Simulation summary

1. rutile TiO₂, Mg–H complex (Mg_Ti–Hᵢ), charge 0, spin 1/2, about C1 symmetry, nucleus: Mg with 6 O at 2.02 to 2.09 Å, part of the defect, 2.09 Å from the atom with the most spin: r²SCAN on HSE06 geometries (remark: this charge is never the stable one; the isotropic part lacks core polarization) isotropic hyperfine constant a(²⁵Mg) 2.02 MHz, b(²⁵Mg) = (A∥ − a)/2 -0.22 MHz